* CaPbCl₄ (#12): r2SCAN+rVV10 mean distance between the lead site and the 6 closest atoms 2.895 Å